First-principles data

When monoclinic NaN5 (sodium pentazolate) [C2/c] (gap: HSE06, wavelength: 589, thickness: 500) is calculated with r²SCAN+rVV10, the calculated Kane energy at the minimum direct band gap is 0.00 eV.

When triclinic ZrMo6S8 [P1] is calculated with DFT (r2SCAN), the calculated Kane energy at the minimum direct band gap is 0.05 eV.

When 2H-cuprous ferrite is calculated with r²SCAN+U, the calculated Kane energy at the minimum direct band gap is 0.06 eV, the calculated offset of the absorption edge above Eg is 0.10 eV, the Δn at 589 nm is 0.363 and the index of refraction at 589 nm is 2.78.

When monoclinic Ga3BN4 [Cm] is calculated with DFT (r2SCAN), the calculated Kane energy at the minimum direct band gap is 2.93 eV.

When orthorhombic CuNb2HSe2S2 [Pmma] is calculated with DFT (r2SCAN), the calculated Kane energy at the minimum direct band gap is 0.00 eV.

We ran DFT (r2SCAN) on orthorhombic BAsO3 [Pna2_1] (gap: HSE06, wavelength: 355, thickness: 500) and found that its calculated Kane energy at the minimum direct band gap is 0.39 eV.

When monoclinic Ti9Sn4O26 [C2/m] (gap: HSE06, wavelength: 589, thickness: 500) is calculated with DFT (r2SCAN), the calculated Kane energy at the minimum direct band gap is 0.00 eV.

When tetragonal GdAu3O6 [I4_1/a] (gap: HSE06, wavelength: 1064, thickness: 500) is calculated with DFT (r2SCAN), the calculated Kane energy at the minimum direct band gap is 0.00 eV.